Simulation summary

| formula | system | theory | remark | result |
|---|---|---|---|---|
| low-density amorphous InGaZnO4 (5.24 g/cm³) | Ga atom (bonded to 4 O; 2.98 Å from the defect) at interstitial H (charge +1; as a hydroxyl; nearest metals Ga at 2.5 Å, Zn at 2.7 Å, In at 2.9 Å, Ga at 3.0 Å and In at 3.0 Å) | LAK on r2SCAN geometries | such values missed their lab check; a learned potential made the glass | quadrupole coupling C_Q of ⁷¹Ga -22.1 MHz |
| amorphous InGaZnO_x (In/Ga/Zn molar ratio 1/2/1) | Ga atom (bonded to 4 O; to 5 O without the defect; 2.68 Å from the defect) at an O vacancy holding one H (charge +1; as H on metal; the missing O was bonded to 3 Ga; nearest metals Ga at 1.7 Å, Ga at 2.7 Å, Zn at 3.2 Å, Ga at 3.3 Å and Zn at 3.5 Å) | r2SCAN meta-GGA | such values missed their lab check; a learned potential made the glass | quadrupole coupling C_Q of ⁷¹Ga -14.5 MHz; field-gradient asymmetry η 0.52 |
| amorphous InGaZnO_x (In/Ga/Zn molar ratio 2/1/2) | Ga atom (bonded to 4 O at 1.80 to 1.86 Å), defect-free, quenched sample 1 | r2SCAN meta-GGA | such values missed their lab check; a learned potential made the glass | quadrupole coupling C_Q of ⁷¹Ga 17.5 MHz; field-gradient asymmetry η 0.64 |
| amorphous In-Ga-Zn oxide (In:Ga:Zn = 4:2:3) | Ga atom (bonded to 5 O; 3.56 Å from the defect) at an O vacancy holding two H (charge 0; as two H on metals; the missing O was bonded to 4 In; nearest metals In at 2.1 Å, In at 2.2 Å, In at 2.6 Å, In at 2.6 Å and In at 3.3 Å) | LAK on r2SCAN geometries | such values missed their lab check; a learned potential made the glass | quadrupole coupling C_Q of ⁷¹Ga 15.9 MHz |
| amorphous Ga2O3 | Ga atom (bonded to 5 O; 2.65 Å from the defect) at interstitial H (charge +1; as a hydroxyl; nearest metals Ga at 2.4 Å, Ga at 2.5 Å, Ga at 2.6 Å, Ga at 2.6 Å and Ga at 2.7 Å) | LAK on r2SCAN geometries | such values missed their lab check; a learned potential made the glass | quadrupole coupling C_Q of ⁷¹Ga -15.8 MHz |
| amorphous Ga-Zn oxide (Ga:Zn = 2:1) | Ga atom (bonded to 5 O at 1.83 to 2.06 Å), defect-free, quenched sample 1 | HSE06 on r2SCAN geometries | such values missed their lab check; a learned potential made the glass | quadrupole coupling C_Q of ⁷¹Ga -11.4 MHz |
| amorphous In-Ga-Zn oxide (In:Ga:Zn = 1:3:2) | Ga atom (bonded to 4 O; 3.71 Å from the defect) at interstitial H (charge +1; as a hydroxyl; nearest metals Ga at 2.4 Å, Zn at 2.5 Å, Ga at 2.9 Å, In at 3.0 Å and In at 3.0 Å) | LAK on r2SCAN geometries | such values missed their lab check; a learned potential made the glass | quadrupole coupling C_Q of ⁷¹Ga -14.3 MHz |
| amorphous InGaZnO_x (In/Ga/Zn molar ratio 5/1/6) | Ga atom (bonded to 4 O; 2.57 Å from the defect) at an O vacancy holding two H (charge +2; as one H on metal and a hydroxyl; the missing O was bonded to 3 In; nearest metals In at 2.0 Å, In at 2.3 Å, In at 2.6 Å, In at 2.9 Å and In at 3.3 Å) | r2SCAN meta-GGA | such values missed their lab check; a learned potential made the glass | quadrupole coupling C_Q of ⁷¹Ga 21.5 MHz; field-gradient asymmetry η 0.67 |
| amorphous InGaZnO_x (In/Ga/Zn molar ratio 1/3/6) | Ga atom (bonded to 4 O at 1.79 to 1.92 Å), defect-free, quenched sample 2 | LAK on r2SCAN geometries | such values missed their lab check; a learned potential made the glass | quadrupole coupling C_Q of ⁷¹Ga -21.8 MHz |
| a-Ga-Zn-O (cation ratio Ga:Zn = 1:5) | Ga atom (bonded to 4 O; 3.23 Å from the defect) at an O vacancy (charge +2; the missing O was bonded to 1 Ga and 2 Zn; nearest metals Zn at 2.0 Å, Ga at 2.0 Å, Zn at 2.5 Å, Zn at 3.2 Å and Ga at 3.2 Å) | r2SCAN meta-GGA | such values missed their lab check; a learned potential made the glass | quadrupole coupling C_Q of ⁷¹Ga 26.0 MHz; field-gradient asymmetry η 0.58 |
| amorphous InGaZnO_x (In/Ga/Zn molar ratio 3/2/1) | Ga atom (bonded to 4 O; 2.59 Å from the defect) at interstitial H (charge +1; as a hydroxyl; nearest metals In at 2.6 Å, Ga at 2.6 Å, In at 2.8 Å, In at 3.1 Å and In at 3.1 Å) | HSE06 on r2SCAN geometries | such values missed their lab check; a learned potential made the glass; includes a lasting rearrangement of the glass | quadrupole coupling C_Q of ⁷¹Ga 19.2 MHz |
| amorphous InGaZnO_x (In/Ga/Zn molar ratio 3/1/2) | Ga atom (bonded to 4 O at 1.82 to 1.87 Å) (the higher in coupling of 2 such), defect-free, quenched sample 5 | r2SCAN with semicore states | such values missed their lab check; a learned potential made the glass | quadrupole coupling C_Q of ⁷¹Ga 13.4 MHz |
| amorphous Ga-Zn oxide (Ga:Zn = 1:1) | Ga atom (bonded to 4 O; 3.00 Å from the defect) at an O vacancy holding two H (charge +2; as one H on metal and a hydroxyl; the missing O was bonded to 2 Ga and 2 Zn; nearest metals Ga at 1.8 Å, Zn at 2.6 Å, Zn at 2.9 Å, Ga at 3.0 Å and Zn at 3.1 Å) | r2SCAN meta-GGA | such values missed their lab check; a learned potential made the glass | quadrupole coupling C_Q of ⁷¹Ga -25.4 MHz; field-gradient asymmetry η 0.16 |
| amorphous InGaZnO_x (In/Ga/Zn molar ratio 2/2/1) | Ga atom (bonded to 5 O; to 4 O without the defect; 3.60 Å from the defect) at interstitial H (charge +1; as a hydroxyl; nearest metals Ga at 2.4 Å, In at 2.6 Å, In at 2.7 Å, In at 3.0 Å and Ga at 3.3 Å) | r2SCAN meta-GGA | such values missed their lab check; a learned potential made the glass; includes a lasting rearrangement of the glass; the sign means little, as η is near 1 | quadrupole coupling C_Q of ⁷¹Ga -22.9 MHz; field-gradient asymmetry η 0.95 |
| amorphous InGaZnO_x (In/Ga/Zn molar ratio 2/1/1) | Ga atom (bonded to 4 O; 3.82 Å from the defect) at an O vacancy holding two H (charge +2; as one H on metal and a hydroxyl; the missing O was bonded to 2 In and 2 Zn; nearest metals Zn at 1.9 Å, In at 2.2 Å, In at 2.2 Å, Zn at 2.6 Å and Zn at 3.5 Å) | LAK on r2SCAN geometries | such values missed their lab check; a learned potential made the glass; the sign means little, as η is near 1 | quadrupole coupling C_Q of ⁷¹Ga 19.7 MHz |
| amorphous InGaZnO_x (In/Ga/Zn molar ratio 1/4/1) | Ga atom (bonded to 6 O at 1.91 to 2.33 Å), defect-free, quenched sample 1 | r2SCAN with semicore states | such values missed their lab check; a learned potential made the glass | quadrupole coupling C_Q of ⁷¹Ga -14.3 MHz |
| amorphous InGaZnO_x (In/Ga/Zn molar ratio 1/1/2) | Ga atom (bonded to 4 O; 2.46 Å from the defect) at an O vacancy holding two H (charge +2; as one H on metal and a hydroxyl; the missing O was bonded to 3 In and 1 Zn; nearest metals Zn at 1.9 Å, In at 2.0 Å, In at 2.3 Å, In at 2.9 Å and Zn at 3.7 Å) | LAK on r2SCAN geometries | such values missed their lab check; a learned potential made the glass; the sign means little, as η is near 1 | quadrupole coupling C_Q of ⁷¹Ga -15.1 MHz |